{"formula": "O-covered V(110) prepared by dosing 1 L of O2 at 250 K", "xc": "PET-MAD (a learned potential)", "differential adsorption energy of atomic oxygen at the coverage reached [eV]": -6.11, "adsorption energy averaged over all adsorbed O atoms [eV]": -6.22}
{"formula": "oxygen on a monolayer of Pd on Au(111), after 3 L of O2 at 350 K", "xc": "r2SCAN (VASP)", "differential adsorption energy of atomic oxygen at the coverage reached [eV]": -1.59, "adsorption energy averaged over all adsorbed O atoms [eV]": -1.55}
{"formula": "O-covered W(110) prepared by dosing 10 L of O2 at 300 K", "xc": "PET-MAD (a learned potential)", "differential adsorption energy of atomic oxygen at the coverage reached [eV]": -4.42, "adsorption energy averaged over all adsorbed O atoms [eV]": -4.79}
{"formula": "O* on Ru_ML/Pt(111) after O2 exposure (10 L, T = 450 K)", "xc": "PET-MAD (a learned potential)", "differential adsorption energy of atomic oxygen at the coverage reached [eV]": -2.65, "adsorption energy averaged over all adsorbed O atoms [eV]": -3.59}
{"formula": "O-covered Nb(110) prepared by dosing 300 L of O2 at 600 K", "xc": "r2SCAN (VASP)", "differential adsorption energy of atomic oxygen at the coverage reached [eV]": -3.73, "adsorption energy averaged over all adsorbed O atoms [eV]": -4.50}
{"formula": "O* on Pd_ML/Ru(0001) after O2 exposure (100 L, T = 300 K)", "xc": "BEEF-vdW (VASP)", "differential adsorption energy of atomic oxygen at the coverage reached [eV]": -0.618, "adsorption energy averaged over all adsorbed O atoms [eV]": -0.612}
{"formula": "oxygen on a monolayer of Pt on Ir(111), after 1000 L of O2 at 250 K", "xc": "PET-MAD (a learned potential)", "differential adsorption energy of atomic oxygen at the coverage reached [eV]": -1.02, "adsorption energy averaged over all adsorbed O atoms [eV]": -1.34}
{"formula": "O-covered Pd(111) prepared by dosing 30 L of O2 at 400 K", "xc": "the mean of r2SCAN and BEEF-vdW", "differential adsorption energy of atomic oxygen at the coverage reached [eV]": -1.41, "adsorption energy averaged over all adsorbed O atoms [eV]": -1.42}
{"formula": "O-covered Ru(0001) prepared by dosing 1000 L of O2 at 250 K", "xc": "BEEF-vdW (VASP)", "differential adsorption energy of atomic oxygen at the coverage reached [eV]": -1.30, "adsorption energy averaged over all adsorbed O atoms [eV]": -2.14}
{"formula": "O-covered Mo(110) prepared by dosing 3 L of O2 at 350 K", "xc": "the mean of r2SCAN and BEEF-vdW", "differential adsorption energy of atomic oxygen at the coverage reached [eV]": -3.96, "adsorption energy averaged over all adsorbed O atoms [eV]": -4.19}